Formula & Space group & System & Theory & Result \\
\hline
tetragonal copper dialuminide (CuAl2) & I4/mcm, tetragonal & Cl-O complex (off-center substitutional Cl at the Al site, interstitial O), θ phase, supercell of 96 sites, pair separation 2.93 Å, 2 common host neighbours, Cl coordinated by 3 Al + 2 Cu, O coordinated by 4 Al & r2SCAN & change in relaxation volume upon pair formation -4.0 Å3; maximum host-atom displacement 0.32 Å; Cl Bader charge -1.01 e; d_min(Cl-Al) 2.41 Å; Cl off-site displacement 1.09 Å; O Bader charge -1.80 e \\
hexagonal ruthenium (Ru) & P6_3/mmc, hexagonal & Ti-F complex (substitutional Ti and off-center substitutional F on two Ru sites), 3.58 Å pair in a 96-site cell, parent sites 4.27 Å apart, 3 host atoms common to both first shells, F–Ru coordination number 3 & r2SCAN & change in relaxation volume upon pair formation 0.0 Å3; maximum host-atom displacement 0.05 Å; Ti Bader charge 1.42 e; d_min(Ti-Ru) 2.64 Å; Ti off-site displacement 0.03 Å; F Bader charge -0.67 e \\
cubic molybdenum (Mo) & Im-3m, cubic & Ru_Mo + N_i defect complex, 108-site supercell, pair separation 2.17 Å, 4 common host neighbors, N coordinated by 5 Mo & r2SCAN & change in relaxation volume upon pair formation 0.3 Å3; maximum host-atom displacement 0.36 Å; Ru Bader charge -0.56 e; d_min(Ru-Mo) 2.74 Å; Ru off-site displacement 0.02 Å; N Bader charge -1.44 e \\